Calculated properties

1. AgCoW2 [#25]: DFT-PBEsol atomic volume 14.3 Å³/atom
2. MnSc3Mg2S8 [#166]: LDA+SOC density of states within about 0.4 eV of the Fermi energy 0.223 states/eV per atom, highest spin moment of any atom 3.513 μB, maximum magnitude of the site-projected orbital moment 0.002 μB
3. Al5Co4Ta [#123], (001) in-plane biaxial strain of +0.5%: DFT-r2SCAN atomic volume 12.4 Å³/atom
4. scheelite calcium wolframate, +6.75% shear deformation between [110] and [001]: DFT-PBEsol median optical excitation energy 8.015 eV, strain energy E_s 5.064 meV atom⁻¹, shear stress τ 1.824 GPa
5. AuPtCa2 [#38], +2.4% [100] uniaxial strain, lateral dimensions fixed: DFT-r2SCAN mean NN distance 2.944 Å, shortest center-to-vertex distance in the Ca coordination polyhedron 3.047 Å, longest center-to-vertex distance in the Ca coordination polyhedron 3.101 Å
6. Al5PtTi4 [#123]: DFT-PBEsol ΔE_f -0.53 eV per atom
7. RuSbP [#31]: PBEsol+DMFT calculated energy gap 0.00 eV
8. Hg2CdMgTe4 [#99]: DFT-r2SCAN density ρ 7.734 g/cm3, mean NN distance 2.984 Å, unit-cell parameter a 4.234 Å, c lattice constant 12.56 Å, average distance from the Te site to its 6 nearest neighbors 3.044 Å